W9Ru2PtC8 (space group P-6m2) by r2SCAN → formation energy -0.11 eV per atom
Ga2Ir3Nb (space group C2/m) by PBEsol → formation energy -0.42 eV per atom
BiCaGeHOSe3 (space group C2/m) by r2SCAN+rVV10 → formation energy -1.04 eV per atom
Zr2Nb2C3As (space group R-3m) by r2SCAN → formation energy -0.88 eV per atom
CoFe5Ge6 (space group P2/m) by r2SCAN → formation energy 0.01 eV per atom
O32Ti13W2 (space group Fmmm) by r2SCAN+rVV10 → formation energy -3.18 eV per atom
Al3BaLiN4 (space group P-1) by HSE06 → formation energy -1.17 eV per atom
MoO40Sn4TaTi14 (space group P-1) by r2SCAN → formation energy -2.93 eV per atom
AsNa3Se3 (space group P213) by r2SCAN+rVV10 → formation energy -0.95 eV per atom
AsPd4Zn (space group Pnma) by r2SCAN → formation energy -0.41 eV per atom
Ba4Ga8Ge15 (space group I-42m) by r2SCAN → formation energy -0.40 eV per atom
As3CsIr2Ru (space group C2/m) by r2SCAN → formation energy -0.51 eV per atom
Hg10PbRuS8Se4 (space group P1) by r2SCAN+rVV10 → formation energy -0.21 eV per atom
CuHf2O18V6 (space group P-1) by HSE06 → formation energy -2.63 eV per atom
1T-GeTe2 (space group P-3m1) by r2SCAN+rVV10 → formation energy 0.08 eV per atom
Au2Bi3La5Sb2 (space group I4/mmm) by r2SCAN+D4 → formation energy -1.13 eV per atom
BiMg2Te2 (space group P-3m1) by r2SCAN+rVV10 → formation energy -0.74 eV per atom
Ca3Ag8NiV16O48 (space group P4) by r2SCANh → formation energy -2.25 eV per atom
AlGaNi2 (space group P-6m2) by r2SCAN → formation energy -0.46 eV per atom
Ga2Se3 (space group P61) by r2SCAN → formation energy -0.70 eV per atom [measured: Ga2Se3 (phase not stated): formation enthalpy -406 kJ/mol]
B72Mg35Th (space group P6/mmm) by LDA → formation energy -0.15 eV per atom
Cs2F4Sr (space group Cmce) by r2SCAN+rVV10 → formation energy -3.48 eV per atom
S14Sb4W7 (space group P-3) by r2SCAN+rVV10 → formation energy -0.75 eV per atom
As3Sr2Y2 (space group R-3m) by optB86b-vdW → formation energy -1.28 eV per atom